compound, symmetry, system, theory, remark, result
amorphous In-Ga mixed oxide with a molar In-to-Ga ratio of 3:1, -, "In atom (neighbours O at 2.04, 2.13, 2.13, 2.16 and 2.20 Å; nearest metal Ga at 3.20 Å; 3.71 Å from the defect) at interstitial H (charge +1; as a hydroxyl; nearest metals In at 2.6 Å, In at 2.7 Å, In at 2.8 Å, Ga at 2.9 Å and In at 3.5 Å)", LAK ΔSCF on r2SCAN geometries, "not checked against measurements; a learned potential made the glass; without the cell's charged background, about 0.2 eV higher per unit of positive charge", core-level In 3d binding-energy shift (relative to its element's mean in the defect-free film) -0.04 eV
amorphous HfO₂ film on amorphous In₃GaZn₂O₈, -, In atom (bonded to 6 O at 2.16 to 2.29 Å; 1.8 Å into the amorphous In3GaZn2O8 from the interface) in a stack, PBEsol ΔSCF on HSE06 geometries, atoms' shifts narrowly missed their lab check; one small model of the interface, core-level In 3d binding-energy shift (relative to the mean line inside the amorphous In3GaZn2O8) 0.24 eV; initial-state part of the In 3d shift (relative to the mean line inside the amorphous In3GaZn2O8) 0.28 eV; final-state (screening) part of the In 3d shift (relative to the mean line inside the amorphous In3GaZn2O8) -0.04 eV
low-density a-InGaZnO₄ (ρ = 5.53 g/cm³), -, "In atom (with a share of the trapped electrons; neighbours O at 2.16, 2.23, 2.28 and 2.42 Å; nearest metal In at 2.86 Å; 3.99 Å from the defect) at interstitial H (charge -1; as a hydroxyl; nearest metals Zn at 2.5 Å, Zn at 2.5 Å, In at 2.6 Å, Ga at 2.7 Å and Ga at 2.9 Å)", LAK ΔSCF on r2SCAN geometries, "not checked against measurements; a learned potential made the glass; metals trap two of the electrons, and in HSE06 such forms are almost never as stable as charge +1; without the cell's charged background, about 0.2 eV higher per unit of positive charge", core-level In 3d binding-energy shift (relative to its element's mean in the defect-free film) 0.09 eV
non-crystalline In–Ga–Zn oxide with [In]:[Ga]:[Zn] = 4:2:3, -, "In atom (neighbours O at 2.05, 2.07, 2.13 and 2.14 Å; H at 2.00 Å; nearest metal In at 3.30 Å; 2.0 Å from the defect) at interstitial H (charge -1; as H on metal; nearest metals In at 2.0 Å, In at 2.0 Å, In at 2.3 Å, Zn at 3.0 Å and Zn at 3.0 Å)", HSE06 ΔSCF on r2SCAN geometries, "not checked against measurements; a learned potential made the glass; usually not the lowest form at this charge; includes a lasting rearrangement of the glass; without the cell's charged background, about 0.2 eV higher per unit of positive charge", core-level In 3d binding-energy shift (relative to its element's mean in the defect-free film) -0.10 eV
non-crystalline In–Ga–Zn oxide with [In]:[Ga]:[Zn] = 4:1:1, -, "In atom (neighbours O at 2.06, 2.10, 2.12, 2.21 and 2.21 Å; nearest metal Ga at 3.12 Å; 2.29 Å from the defect) at an O vacancy (charge +2; the missing O was bonded to 2 In and 2 Ga; nearest metals Ga at 2.2 Å, In at 2.3 Å, In at 2.5 Å, Ga at 2.8 Å and Zn at 3.3 Å)", HSE06 ΔSCF on r2SCAN geometries, "not checked against measurements; a learned potential made the glass; includes a lasting rearrangement of the glass; without the cell's charged background, about 0.2 eV higher per unit of positive charge", core-level In 3d binding-energy shift (relative to its element's mean in the defect-free film) 0.05 eV
non-crystalline In–Ga–Zn oxide with [In]:[Ga]:[Zn] = 2:1:2, -, "In atom (with a share of the trapped electrons; neighbours O at 2.12, 2.13, 2.16 and 2.26 Å; nearest metal Zn at 3.07 Å; 1.88 Å from the defect) at an O vacancy (charge 0; the missing O was bonded to 3 In; nearest metals In at 1.8 Å, In at 1.9 Å, In at 2.5 Å, In at 3.2 Å and Zn at 3.5 Å)", LAK ΔSCF on r2SCAN geometries, not checked against measurements; a learned potential made the glass, core-level In 3d binding-energy shift (relative to its element's mean in the defect-free film) -0.06 eV
amorphous In-Ga-Zn oxide (In:Ga:Zn = 5:1:3), -, "In atom (neighbours O at 2.03, 2.12, 2.25, 2.26 and 2.59 Å; H at 1.96 Å; nearest metal Ga at 2.95 Å; 1.96 Å from the defect) at an O vacancy holding two H (charge +2; as one H on metal and a hydroxyl; the missing O was bonded to 2 In and 1 Zn; nearest metals In at 2.0 Å, In at 2.1 Å, Zn at 2.3 Å, In at 3.2 Å and Zn at 3.3 Å)", HSE06 ΔSCF on r2SCAN geometries, "not checked against measurements; a learned potential made the glass; without the cell's charged background, about 0.2 eV higher per unit of positive charge", core-level In 3d binding-energy shift (relative to its element's mean in the defect-free film) 0.77 eV
amorphous In-Ga-Zn oxide (In:Ga:Zn = 1:1:2), -, "In atom (with a share of the trapped electrons; neighbours O at 2.20, 2.24, 2.27 and 2.33 Å; nearest metal Zn at 2.77 Å; 1.72 Å from the defect) at an O vacancy (charge 0; the missing O was bonded to 2 In and 2 Zn; nearest metals Zn at 1.7 Å, In at 1.7 Å, In at 2.3 Å, Zn at 3.0 Å and Ga at 3.5 Å)", HSE06 ΔSCF on r2SCAN geometries, not checked against measurements; a learned potential made the glass; the structure isn't a minimum in HSE06, core-level In 3d binding-energy shift (relative to its element's mean in the defect-free film) -0.19 eV
amorphous In-Ga-Zn oxide (In:Ga:Zn = 1:3:2), -, "In atom (neighbours O at 2.07, 2.09, 2.14, 2.24 and 2.29 Å; nearest metal Zn at 3.02 Å), defect-free, quenched sample 5", HSE06 ΔSCF on r2SCAN geometries, not checked against measurements; a learned potential made the glass, core-level In 3d binding-energy shift (relative to its element's mean in the defect-free film) -0.25 eV
bixbyite In2O3, Ia-3, "Ti on In's site, charge +1, on the In site with 6 O at 2.13 to 2.23 Å, atom: In with 6 O at 2.16 to 2.28 Å, 3.4 Å from the defect", PBEsol ΔSCF on r2SCAN geometries, "such values missed their lab check, which had only other elements", core-level In 3d binding-energy shift (relative to the same site in the perfect crystal) 0.38 eV; core-level In 3d binding-energy shift (relative to the mean over In's sites in the perfect crystal) 0.34 eV
non-crystalline In–Ga–Zn oxide with [In]:[Ga]:[Zn] = 5:1:6, -, "In atom (with a share of the trapped electrons; neighbours O at 2.09, 2.25 and 2.32 Å; H at 2.21 Å; nearest metal In at 2.88 Å; 1.92 Å from the defect) at an O vacancy holding one H (charge -1; as H on metal; the missing O was bonded to 3 In; nearest metals In at 1.9 Å, In at 2.2 Å, In at 2.4 Å, In at 2.5 Å and Ga at 3.6 Å)", r2SCAN ΔSCF, "not checked against measurements; a learned potential made the glass; it may ionize in a larger cell; metals trap two of the electrons, and in HSE06 such forms are almost never as stable as charge +1; includes a lasting rearrangement of the glass; without the cell's charged background, about 0.2 eV higher per unit of positive charge", core-level In 3d binding-energy shift (relative to its element's mean in the defect-free film) -0.13 eV
amorphous HfO₂ film on amorphous InGaZn₄O₇, -, In atom (bonded to 6 O at 2.11 to 2.32 Å; 7.1 Å into the amorphous InGaZn4O7 from the interface) in a stack, PBEsol ΔSCF on HSE06 geometries, atoms' shifts narrowly missed their lab check; one small model of the interface, core-level In 3d binding-energy shift (relative to the mean line inside the amorphous InGaZn4O7) -0.11 eV; initial-state part of the In 3d shift (relative to the mean line inside the amorphous InGaZn4O7) -0.15 eV; final-state (screening) part of the In 3d shift (relative to the mean line inside the amorphous InGaZn4O7) 0.04 eV
non-crystalline In–Ga–Zn oxide with [In]:[Ga]:[Zn] = 10:1:1, -, "In atom (with a share of the trapped electrons; neighbours O at 2.10, 2.19, 2.29 and 2.38 Å; nearest metal Ga at 3.05 Å; 4.1 Å from the defect) at interstitial H (charge -1; as a hydroxyl; nearest metals Zn at 2.3 Å, Ga at 2.4 Å, In at 2.6 Å, In at 2.6 Å and In at 2.9 Å)", LAK ΔSCF on r2SCAN geometries, "not checked against measurements; a learned potential made the glass; it may ionize in a larger cell; metals trap two of the electrons, and in HSE06 such forms are almost never as stable as charge +1; includes a lasting rearrangement of the glass; without the cell's charged background, about 0.2 eV higher per unit of positive charge", core-level In 3d binding-energy shift (relative to its element's mean in the defect-free film) -0.41 eV
amorphous In-Ga-Zn oxide (In:Ga:Zn = 3:2:1), -, "In atom (with a share of the trapped electrons; neighbours O at 2.13, 2.17 and 2.18 Å; nearest metal In at 2.87 Å; 2.81 Å from the defect) at interstitial H (charge -1; as a hydroxyl; nearest metals Zn at 2.5 Å, Ga at 2.5 Å, In at 2.7 Å, In at 2.8 Å and Ga at 3.0 Å)", HSE06 ΔSCF on r2SCAN geometries, "not checked against measurements; a learned potential made the glass; metals trap two of the electrons, and in HSE06 such forms are almost never as stable as charge +1; without the cell's charged background, about 0.2 eV higher per unit of positive charge", core-level In 3d binding-energy shift (relative to its element's mean in the defect-free film) -0.10 eV
non-crystalline In–Ga–Zn oxide with [In]:[Ga]:[Zn] = 3:1:1, -, "In atom (neighbours O at 2.06, 2.10, 2.13 and 2.17 Å; H at 1.85 Å; nearest metal Ga at 3.10 Å; 1.85 Å from the defect) at an O vacancy holding one H (charge +1; as H on metal; the missing O was bonded to 2 In and 1 Zn; nearest metals In at 1.9 Å, In at 2.2 Å, Zn at 3.0 Å, Ga at 3.2 Å and In at 3.7 Å)", r2SCAN ΔSCF, "not checked against measurements; a learned potential made the glass; includes a lasting rearrangement of the glass; without the cell's charged background, about 0.2 eV higher per unit of positive charge", core-level In 3d binding-energy shift (relative to its element's mean in the defect-free film) -0.16 eV
amorphous In-Ga mixed oxide with a molar In-to-Ga ratio of 1:2, -, "In atom (with a share of the trapped electrons; neighbours O at 2.11, 2.14 and 2.20 Å; nearest metal Ga at 2.69 Å; 3.51 Å from the defect) at interstitial H (charge -1; as a hydroxyl; nearest metals Ga at 2.5 Å, In at 2.6 Å, Ga at 2.6 Å, In at 2.8 Å and Ga at 2.9 Å)", r2SCAN ΔSCF, "not checked against measurements; a learned potential made the glass; metals trap two of the electrons, and in HSE06 such forms are almost never as stable as charge +1; includes a lasting rearrangement of the glass; without the cell's charged background, about 0.2 eV higher per unit of positive charge", core-level In 3d binding-energy shift (relative to its element's mean in the defect-free film) -0.05 eV